Sc2AlN3 (space group #164), uniaxial strain ∥ [0001]: +1.6%, transverse dimensions constant by PBEsol0 → computed band gap E_g 2.14 eV
Ge2SbScTe5 (space group #156) by DFT-LDA → computed band gap E_g 0.40 eV
Te2As2S (space group #12), +2.4% (100) biaxial strain, out-of-plane dimension fixed by PBE0@PBE → computed band gap E_g 1.18 eV
Heusler TiCo2Mn (space group #225), applied [110]–[001] shear of +3.6% by DFT (PBE) → computed band gap E_g 0.00 eV
TaVRu2 (space group #123), -2.25% (001) biaxial strain, out-of-plane dimension fixed by DFT (r2SCAN) → computed band gap E_g 0.00 eV
BaHg (space group #221), under biaxial strain of -1% in the (001) plane by optB86b-vdW → computed band gap E_g 0.00 eV [lab value: unstrained BaHg (CsCl type, Pm-3m): band gap = 0 eV (a metal, no gap)]
ordered In0.25Al0.75P (space group #6), P = 0.5 GPa by GLLB-SC → computed band gap E_g 2.62 eV
CrMoB8 (space group C2/m), +3% biaxial strain in the (010) plane by r2SCAN+rVV10 → computed band gap E_g 0.00 eV
ScAuSTe (space group Pmm2) by r2SCANh → computed band gap E_g 0.76 eV
MnPtTe2 (space group #164), ε_[11-20] = +0.75%, uniaxial by DFT (PBE) → computed band gap E_g 0.00 eV
Mg2TiSiO6 (space group #146), under biaxial strain of -1.6% in the (10-10) plane by DFT (PBE) → computed band gap E_g 3.39 eV
VTi3Si2Ge2 (space group Pm), -1.2% biaxial strain in the (010) plane by DFT (PBE) → computed band gap E_g 0.00 eV
MoPtSe4 (space group #187), P = 1.5 GPa by DFT-LDA → computed band gap E_g 0.00 eV
cubic KNbO3 by RPBE → computed band gap E_g 1.49 eV
BaCa2PAs (space group #99), under biaxial strain of -1.6% in the (100) plane by HSE06@PBE → computed band gap E_g 2.31 eV
K2Si4O9 (space group #2) by hybrid DFT (HSE06) → computed band gap E_g 6.21 eV